Simulation summary

At the r2SCAN meta-GGA level, Na3Zn2PtO6 (space group C2/m) shows a site moments (Pt) of 0.27 μB.

According to r2SCAN meta-GGA, Zr<sub>3</sub>NbFe<sub>8</sub> (space group R3m) has a site moments (Nb) of -0.86 μB.

At the r2SCAN meta-GGA level, KCa<sub>2</sub>PuO<sub>6</sub> (space group R3) shows a site moments (Pu) of 1.18 μB.

At the r2SCAN meta-GGA level, BaYbSi<sub>4</sub>N<sub>7</sub> (space group P6<sub>3</sub>mc) shows a site moments (Yb) of 0.91 μB.

At the r2SCAN meta-GGA level, FeCo<sub>4</sub> (space group R-3m) shows a site moments (Fe) of 2.98 μB.

According to r2SCAN meta-GGA, Fe2NiPt9 (space group P4/mmm) has a site moments (Fe) of 3.53 μB and a site moments (Ni) of 0.86 μB.

According to r2SCAN meta-GGA, Hf<sub>2</sub>TiBi<sub>2</sub> (space group Cmc2<sub>1</sub>) has a site moments (Ti) of 0.29 μB.

At the r2SCAN+rVV10 level, Tl<sub>2</sub>MnV<sub>2</sub>Te<sub>6</sub> (space group C2/m) shows a site moments (Mn) of 3.85 μB and a site moments (V) of 2.09 μB.

At the r2SCAN meta-GGA level, Sr<sub>2</sub>PtCmO<sub>6</sub> (space group P2<sub>1</sub>/c) shows a site moments (Pt) of -0.16 μB and a site moments (Cm) of 5.93 μB.

According to r2SCAN+U, Mn<sub>2</sub>Nb<sub>3</sub>VO<sub>12</sub> (space group Pc) has a site moments (V) of 0.19 μB.

At the r2SCAN meta-GGA level, Cu<sub>3</sub>MnGa<sub>2</sub>Se<sub>6</sub> (space group Fdd2) shows a site moments (Mn) of 4.10 μB.

According to r2SCAN+rVV10, Rb3NaU2Se6 (space group C2/m) has a site moments (U) of 2.06 μB.